Computed values

ordered Mg0.25Cd0.25Zn0.5S [P3m1, no. 156], uniaxial [11-20] strain of +0.75% by DFT-PBE => lattice constant a 3.970 Å, lattice constant c 13.04 Å, density 3.672 g/cm³, mean distance to the nearest neighbour 2.397 Å, shortest distance from Zn to its first shell of neighbours 2.348 Å, longest distance from Zn to its first shell of neighbours 2.414 Å
LiZnPO4 [I-4] by DFT-PBEsol => lattice constant a 4.726 Å, lattice constant c 7.420 Å, density 3.353 g/cm³, mean distance to the nearest neighbour 1.673 Å, shortest distance from Li to its first shell of neighbours 1.987 Å, longest distance from Li to its first shell of neighbours 1.987 Å